Simulation summary

| formula | symmetry | system | method | remark | result |
|---|---|---|---|---|---|
| Rh5CoAl4 | - | (110) slab, around 8 angstroms thick, outermost aluminum swapped out for copper | r2SCAN meta-GGA | - | net magnetization 0.4 μ_B/atom |
| A15 Nb3Pt | Pm-3n | Zn_Nb, substitution level 1/24 | r2SCAN meta-GGA | - | lattice parameter along the a axis 5.161 Å; average of the 14 shortest interatomic distances from the doping site 2.988 Å; per-atom volume change ΔV/V_0 -0.604 % |
| VPt2Se4Te2 | C2/m | Bi_Te, substitution level 1/6 | r2SCAN meta-GGA | - | near-Fermi-level density of states (DOS, window half-width ≈ 0.4 eV) 0.364 states/eV per atom; spin polarisation near the Fermi level 33.47 %; net spin magnetic moment per cell 4.585 Bohr magnetons; largest on-site spin moment 1.773 Bohr magnetons |
| hexagonal Ti5Si3 | - | W_Si, substitution level 1/12 | HSE06 hybrid DFT | - | ΔE_sub 3.8 eV |
| SrIn4Ga3 | P4/mmm | H_i[0], 32 atoms/cell | DFT (PBEsol) | - | near-Fermi-level density of states (DOS, window half-width ≈ 0.4 eV) 0.344 states/eV per atom |
| Cs3RbHg2Sn2 | Pm | Ba_Rb, substitution level 1/4 | MACE-MPA-0 (machine-learned potential) | doubtful: it relaxed to a cell whose proportions differ from the given one's by over 8% | ΔE_sub -0.3 eV |
| (1 0 0)-oriented MoIr2Co surface | I4/mmm | film 5.7 angstroms in thickness | HSE06 hybrid DFT | - | net magnetization 0.7 μ_B/atom |
| SrCuNiP2 | I-4m2 | - | DFT (PBEsol) | - | bulk modulus B 107 GPa |